DFT results

Task: estimate the r2SCAN+rVV10 result for SbN (space group Cmc21).
Answer: magnetic moment 0.0 μB/atom

Task: estimate the DFT-r2SCAN result for the (221) surface of LiRhGa2 (space group Fm-3m).
Answer: work function 3.8 eV

Q: What does r2SCAN+rVV10 give for the (12-32) surface of Al3 La2 Mg1 (space group R-3m)?
A: The work function is 3.3 eV.

Q: What does DFT-r2SCAN give for Sc3 Si1 Te2 (space group C2/m)?
A: The elongation of the equilibrium shape is 1.01, the flatness of the equilibrium shape is 1, the share of the equilibrium shape on its main form of face is 67 %, the mean surface energy of the equilibrium shape is 0.569 J/m², the formation energy of a 5 nm particle is -1.071 eV per atom and the sphericity of the equilibrium shape is 0.81.